Simulation summary

Rh(110) was studied in PBEsol, where its d-band centre of top-layer Rh relative to the Fermi level equals -1.75 eV.